Simulation summary

* the reaction CCHCHCC* → CHCHCC* + C* on Mo(111): harmonic transition-state theory on optB88-vdW//rev-vdW-DF2 (remark: the same calculation in rev-vdW-DF2 missed its lab check on barriers; a much lower path may exist) log10 of the forward rate constant in s⁻¹ (200 °C) -0.1, log10 of the forward rate constant in s⁻¹ (300 °C) 2.3, log10 of the forward rate constant in s⁻¹ (400 °C) 3.9, log10 of the backward rate constant in s⁻¹ (300 °C, per site at unit coverages) 2.8
* reaction Ru(acac)2(CO)2* → Ru(acac)2(CO)* + CO* on Ru(0001), acac: acetylacetonate: harmonic transition-state theory on RPBE//rev-vdW-DF2 (remark: the reactant is unbound in this method, so this means little) log10 of the forward rate constant in s⁻¹ (200 °C) 12.0, log10 of the forward rate constant in s⁻¹ (300 °C) 12.2, log10 of the forward rate constant in s⁻¹ (400 °C) 12.3
* reaction CH$_{3}$OH* + Cl* → CH$_{3}$O* + HCl* on the Rh(111) surface: harmonic transition-state theory on r2SCAN+rVV10//rev-vdW-DF2 (remark: the same calculation in rev-vdW-DF2 missed its lab check on barriers; only an estimate, as no saddle converged; the slab's lower magnetic state isn't used) log10 of the forward rate constant in s⁻¹ (200 °C, per site at unit coverages) -2.8, log10 of the forward rate constant in s⁻¹ (300 °C, per site at unit coverages) 0.0, log10 of the forward rate constant in s⁻¹ (400 °C, per site at unit coverages) 2.0, log10 of the backward rate constant in s⁻¹ (300 °C, per site at unit coverages) 10.5